First-principles data

With harmonic transition-state theory on RPBE//rev-vdW-DF2, we obtain for the reaction Rh(CH2CHCH2)3* → Rh(CH2CHCH2)2(CH2CHCH)* + H* on Rh(111) precovered with 5.1 H per nm² (1.57 nm² cell) (remark: the barrier may be far too high, as the path may not begin at the reactant's lowest pose; the barrier may be too low, as DFT didn't follow the whole path; may be too fast, as any rise to the separated fragments isn't counted; the reactant is unbound in this method, so this means little) a log10 of the forward rate constant in s⁻¹ (200 °C) of 9.7, a log10 of the forward rate constant in s⁻¹ (300 °C) of 10.4 and a log10 of the forward rate constant in s⁻¹ (400 °C) of 10.9.
With DFT-r2SCAN, we obtain for the Mn_Mo–Mn_Mo defect pair in Mo (molybdenum) [Im-3m] (108-site cell, d = 3.11 Å (sites 3.15 Å apart), 4 host neighbours in common, FM-aligned moments) (remark: not checked against measurements; the functionals find different magnetic states; this functional magnetizes the host in some of these cells, perhaps spuriously) an energy of another magnetic state above this one (with antiparallel moments) of 0.128 eV.
Calculations on Bi on Sc's site in cubic Sc2O3 [Ia-3] (on the 8a site with 6 O neighbours at a mean 2.12 Å) with DD-RSH-CAM yield a distance from the Bi atom to its nearest neighbour, O (charge +2) of 2.07 Å, a displacement of the Bi atom from the lattice site (charge +2) of 0.00 Å, a distance from the Bi atom to its nearest neighbour, O (charge 0) of 2.30 Å, a displacement of the Bi atom from the lattice site (charge 0) of 0.01 Å, a distance from the Bi atom to its nearest neighbour, O (charge -2) of 2.28 Å and a displacement of the Bi atom from the lattice site (charge -2) of 0.62 Å.
Calculations on the reaction Si-H* + Sn(iPr)(NMe2)3 → Si-Sn(iPr)(NMe2)2* + HNMe2 (ligand exchange on a hydrogen-ended surface) on H-terminated Si(100)-(2×1) with one H per dimer atom (simulation box cross-sectional area: 1.18 nm2) with r2SCAN+rVV10 yield a change in the cell's outward dipole (at the transition state, from the surface before the step) of 0.79 e Å, a Hirshfeld charge of the reacting Si atom (at the transition state) of -0.04 e, a Hirshfeld charge of the reacting H atom (at the transition state) of -0.01 e, a Hirshfeld charge of the reacting Sn atom (at the transition state) of 0.63 e, a Hirshfeld charge of the reacting N atom (at the transition state) of -0.12 e and a change in the cell's outward dipole (after the step, with any gaseous product gone, from the surface before the step) of 0.15 e Å.
With RPBE//rev-vdW-DF2, we obtain for the formation of CH3* and OH* from CH3OH* on ruthenium (0001) precovered with C2H5 at an areal density of 5.9 × 10¹⁴ cm⁻² (slab area 1.02 × 10⁻¹⁴ cm² per cell) (remark: the program warned about an electronic state; a lower path, on which other bonds change too, may exist; the reactant is unbound in this method, so this means little) an activation barrier from the adsorbed reactant of 2.79 eV.
Calculations on a C atom (in C2H5Ga; bonded to 3 H and C) of the adsorbed product of the step O-H* + O-GaEt2* → (O)2GaEt* + C2H6 (earlier: GaEt3 binds at O-H and loses Et as C2H6) on hydroxylated rutile SnO2(110) with 4.7 terminal and 4.7 bridging OH per nm² (adsorption density 0.78 nm⁻²) with r2SCAN+rVV10 (remark: the product may have lower forms) yield a bond length C-H of 1.09 Å, a bond length C-C of 1.53 Å and a height above the adsorbate-free surface's top heavy atom of 2.1 Å.
Calculations on loss of Cl from adsorbed Al(CH3CH(CH2)CH3)Cl to the Al-terminated (110) surface of D023 ZrAl3, leaving Al(CH3CH(CH2)CH3)* with optB88-vdW//rev-vdW-DF2 (remark: this method puts whole depositions too far uphill) yield a reaction energy (each species adsorbed separately) of 0.06 eV.
Calculations on a short-circuited VN(001)/KNbO3(001)/VN(001) heterostructure with KNbO3 in the tetragonal P4mm phase (16 cation planes thick, ending in NbO2 below and KO above, rock-salt VN strained to fit the film, started as one domain, polarized away from the top interface, planes counted from the interface that the polarization points away from) with r2SCAN+rVV10 (remark: not checked against measurements) yield a density of states at the Fermi level in cation plane 7 of 0.0034 per eV per cation, a density of states at the Fermi level in cation plane 8 of 0.20 per eV per cation, a density of states at the Fermi level in cation plane 9 of 0.0031 per eV per cation, a density of states at the Fermi level in cation plane 10 of 0.23 per eV per cation, a density of states at the Fermi level in cation plane 11 of 0.0039 per eV per cation and a density of states at the Fermi level in cation plane 12 of 0.33 per eV per cation.
Calculations on MoCl5 on clean Pd(111) (molecular adsorbate, areal density 0.95 nm⁻²) with rev-vdW-DF2 (remark: the same calculation in r2SCAN+rVV10 missed its lab check) yield an adsorption energy (negative if bound) of -3.33 eV.
With r2SCAN+rVV10, we obtain for a shorted capacitor of wurtzite AlN (0001) on Pt(111) and under Ti-ended TiN(111) (8 cation planes thick, fcc Pt and rock-salt TiN strained to fit the film, abrupt single-domain model) (remark: not checked against measurements; an electrode reconstructed; such voltages were far off in lab checks, mostly with the wrong sign) a built-in voltage (top electron barrier minus bottom, at zero displacement field) of -1.11 V.
With DFT-PBEsol, we obtain for the band of the O-H stretch of weakly hydrogen-bonded OH bonded to Si (4 modes per cell) at the reacting site after the step O-H* + MoOCl4 → O-MoOCl3* + HCl on Q³ α-cristobalite SiO2(101) surface (4.9 SiOH nm⁻²) (computational cell 1.6 nm² in area) (remark: the product may have lower forms) a mean length of the stretching bonds of 0.977 Å.
With DFT-r2SCAN, we obtain for an O atom (bonded to 2 In and 2 Ga; 2.78 Å from the defect) at an O vacancy with one H 4.0 Å away (charge -1; as H on metal; the missing O was bonded to 4 In; the metals nearest to the vacant site are In at 1.7 Å, In at 1.9 Å, In at 2.0 Å, Zn at 3.7 Å and Ga at 3.8 Å) in a-InGaZnO (In:Ga:Zn = 4:1:1) (remark: not checked against measurements; a learned potential made the glass; metals trap two of the electrons, and in HSE06 such forms are almost never as stable as charge +1; without the cell's charged background, about 0.2 eV higher per unit of positive charge; with the core hole its sign may differ) an initial-state O 1s binding-energy shift (relative to its element's mean in the defect-free film) of 0.42 eV and an initial-state O 1s binding-energy shift (relative to the same atom without the defect) of -0.14 eV.